DFT results

With DFT (r2SCAN), we obtain for Cu$_2$NiW (space group Pmm2) a net spin moment of 0.00 μB per atom.

Calculations on IrCo$_3$FeTh (space group P$\bar{6}$m2) with DFT (r2SCAN) yield a net spin moment of 1.34 μB per atom.